DFT results

We ran LDA on TiAgZnSn (P4mm) and found that its density of electronic states g(E) within roughly 0.2 eV on either side of the Fermi level is 0.569 states/eV per atom and its average electron speed at the Fermi level is 3.265 10⁵ m/s.
We ran OFR2 on SrLaCu₂Sb₂ (P3̄m1) and found that its density of electronic states g(E) within roughly 0.2 eV on either side of the Fermi level is 0.362 states/eV per atom.
When Nb2V3Fe (R-3m) (+3% biaxial strain in the (0001) plane, other dimensions held) is calculated with SCAN, the density of electronic states g(E) within roughly 0.2 eV on either side of the Fermi level is 0.862 states/eV per atom.
When Pt3Cd (Pm-3m) (+0.8% biaxial strain in the (001) plane) is calculated with HSE06, the density of electronic states g(E) within roughly 0.2 eV on either side of the Fermi level is 0.729 states/eV per atom, the average electron speed at the Fermi level is 5.356 10⁵ m/s, the elastic strain energy is 1.183 meV atom⁻¹ and the mean in-plane normal stress in the tension-positive convention is 1.253 GPa.
When BaSrZnGa (R3m) is calculated with LDA, the density of electronic states g(E) within roughly 0.2 eV on either side of the Fermi level is 0.971 states/eV per atom and the average electron speed at the Fermi level is 2.500 10⁵ m/s.
When Ir₂AuZn₃ (P4/mmm) is calculated with rSCAN, the density of electronic states g(E) within roughly 0.2 eV on either side of the Fermi level is 0.246 states/eV per atom.
When Hf₂TaCN₂ (I4/mmm) is calculated with PBEsol, the density of electronic states g(E) within roughly 0.2 eV on either side of the Fermi level is 0.263 states/eV per atom, the free-carrier plasma energy averaged over all directions is 7.323 eV, the free-carrier plasma energy in the ab plane is 8.484 eV, the ħω_p,c is 4.113 eV, the direction-averaged ρλ is 8.725 10⁻¹⁶ Ω m² and the (ρλ)_ab is 6.710 10⁻¹⁶ Ω m².
We ran LAK on L12 Fe₃Ga (Pm3̄m) (-2% biaxial strain in the (001) plane) and found that its density of electronic states g(E) within roughly 0.2 eV on either side of the Fermi level is 0.552 states/eV per atom, its average electron speed at the Fermi level is 4.178 10⁵ m/s, its spin polarization near EF is -42.33 %, its largest local spin magnetic moment μ_spin is 2.871 μ_B, its elastic strain energy is -0.505 meV atom⁻¹ and its mean in-plane normal stress in the tension-positive convention is -0.674 GPa. In experiments on unstrained Fe3Ga (Fm-3m), the ordered moment is 1.5 μB (for Fe, 298 K, site A).
We ran SG4 on Cu2HgSnSTe3 (Cm) (at 3 GPa) and found that its density of electronic states g(E) within roughly 0.2 eV on either side of the Fermi level is 0.064 states/eV per atom.
When Ta₃NbW₂ (P4/mmm) is calculated with HSE12, the density of electronic states g(E) within roughly 0.2 eV on either side of the Fermi level is 0.715 states/eV per atom.
We ran HSE06 on Sc₂ZrGaO (P4/mmm) and found that its density of electronic states g(E) within roughly 0.2 eV on either side of the Fermi level is 0.547 states/eV per atom.
When TiMoGe₂ (Imm2) is calculated with vdW-DF-cx, the density of electronic states g(E) within roughly 0.2 eV on either side of the Fermi level is 0.724 states/eV per atom and the average electron speed at the Fermi level is 3.718 10⁵ m/s.
When Zr₃Cu₂ (I4/mmm) (at 4 GPa) is calculated with r2SCAN, the density of electronic states g(E) within roughly 0.2 eV on either side of the Fermi level is 0.710 states/eV per atom.
We ran r2SCAN on AuIn₂ (I4/mcm) and found that its density of electronic states g(E) within roughly 0.2 eV on either side of the Fermi level is 0.345 states/eV per atom, its free-carrier plasma energy averaged over all directions is 6.965 eV, its free-carrier plasma energy in the ab plane is 7.126 eV, its ħω_p,c is 6.630 eV, its direction-averaged ρλ is 12.04 10⁻¹⁶ Ω m² and its (ρλ)_ab is 11.63 10⁻¹⁶ Ω m².
When Rb₄NbO₄ (C2/m) is calculated with r²SCAN+rVV10, the density of electronic states g(E) within roughly 0.2 eV on either side of the Fermi level is 0.570 states/eV per atom.
We ran PBEsol on PtZn₂In (I4̄m2) and found that its density of electronic states g(E) within roughly 0.2 eV on either side of the Fermi level is 0.167 states/eV per atom, its average electron speed at the Fermi level is 11.33 10⁵ m/s, its free-carrier plasma energy averaged over all directions is 6.313 eV, its free-carrier plasma energy in the ab plane is 6.881 eV, its ħω_p,c is 4.985 eV and its direction-averaged ρλ is 15.20 10⁻¹⁶ Ω m².
When InAl₃N₃As (Pm) (at 16 GPa) is calculated with r2SCAN, the density of electronic states g(E) within roughly 0.2 eV on either side of the Fermi level is 0.038 states/eV per atom.
When SnSb (R3m) (on the lattice of BiSb) is calculated with optB86b-vdW, the density of electronic states g(E) within roughly 0.2 eV on either side of the Fermi level is 0.568 states/eV per atom and the average electron speed at the Fermi level is 10.21 10⁵ m/s.
When TaTiW2 (Imm2) is calculated with r2SCAN, the density of electronic states g(E) within roughly 0.2 eV on either side of the Fermi level is 0.865 states/eV per atom, the average electron speed at the Fermi level is 4.308 10⁵ m/s, the free-carrier plasma energy averaged over all directions is 5.683 eV and the direction-averaged ρλ is 7.978 10⁻¹⁶ Ω m².
When Mn₃Pb (Pm3̄m) is calculated with r²SCAN+SOC (remark: not the ground state), the density of electronic states g(E) within roughly 0.2 eV on either side of the Fermi level is 1.138 states/eV per atom, the largest local spin magnetic moment μ_spin is 3.942 μ_B and the magnitude of the largest atomic orbital magnetic moment is 0.018 μ_B.
When HfAlSi (P6̄2m) is calculated with PBEsol, the density of electronic states g(E) within roughly 0.2 eV on either side of the Fermi level is 0.619 states/eV per atom, the Voigt–Reuss–Hill shear modulus is 38.25 GPa, the Hill-averaged Young's modulus is 104.8 GPa, the C11 is 172.8 GPa, the C12 is 134.9 GPa and the C13 is 99.92 GPa.
We ran LDA on AgCuSn₄ (P4/mmm) and found that its density of electronic states g(E) within roughly 0.2 eV on either side of the Fermi level is 0.446 states/eV per atom.
We ran r²SCAN+SOC on Nb4C3N (Cmmm) (on the lattice of Hf4C3N) and found that its density of electronic states g(E) within roughly 0.2 eV on either side of the Fermi level is 0.281 states/eV per atom.
We ran vdW-DF-cx on Ni₅AsTe₂ (I4/mmm) and found that its density of electronic states g(E) within roughly 0.2 eV on either side of the Fermi level is 0.727 states/eV per atom.
When ZrPtZn (P6̄2m) is calculated with PBEsol, the density of electronic states g(E) within roughly 0.2 eV on either side of the Fermi level is 0.616 states/eV per atom, the Voigt–Reuss–Hill shear modulus is 55.24 GPa, the Hill-averaged Young's modulus is 149.0 GPa, the C11 is 249.9 GPa, the C12 is 131.0 GPa and the C13 is 140.0 GPa.
We ran r2SCAN on Fe₂InB₂ (Cmmm) (remark: not the ground state) and found that its density of electronic states g(E) within roughly 0.2 eV on either side of the Fermi level is 0.268 states/eV per atom, its spin polarization near EF is -4.40 % and its largest local spin magnetic moment μ_spin is 1.589 μ_B.
When RuGe₂ (C2/m) (at 15 GPa) is calculated with WC, the density of electronic states g(E) within roughly 0.2 eV on either side of the Fermi level is 0.198 states/eV per atom.
We ran HSE06 on Y₃As₂Bi (P3̄m1) (+1.6% biaxial strain in the (0001) plane, other dimensions held) and found that its density of electronic states g(E) within roughly 0.2 eV on either side of the Fermi level is 0.121 states/eV per atom, its elastic strain energy is 6.573 meV atom⁻¹ and its mean in-plane normal stress in the tension-positive convention is 2.420 GPa.
When HfWAu8 (Cmmm) is calculated with vdW-DF-cx, the density of electronic states g(E) within roughly 0.2 eV on either side of the Fermi level is 0.532 states/eV per atom.
When TiVN (P4/mmm) (on the lattice of TiTaN) is calculated with PBEsol, the density of electronic states g(E) within roughly 0.2 eV on either side of the Fermi level is 0.536 states/eV per atom, the average electron speed at the Fermi level is 2.411 10⁵ m/s, the free-carrier plasma energy averaged over all directions is 3.011 eV, the free-carrier plasma energy in the ab plane is 3.021 eV, the ħω_p,c is 2.991 eV and the direction-averaged ρλ is 18.44 10⁻¹⁶ Ω m².
When MoRuAu (I4mm) is calculated with optB88-vdW, the density of electronic states g(E) within roughly 0.2 eV on either side of the Fermi level is 0.916 states/eV per atom and the average electron speed at the Fermi level is 2.426 10⁵ m/s.
We ran PBEsol on AgAlSn (F4̄3m) (on the lattice of PtAlSn) and found that its density of electronic states g(E) within roughly 0.2 eV on either side of the Fermi level is 0.285 states/eV per atom, its average electron speed at the Fermi level is 10.84 10⁵ m/s, its free-carrier plasma energy averaged over all directions is 6.825 eV and its direction-averaged ρλ is 12.02 10⁻¹⁶ Ω m².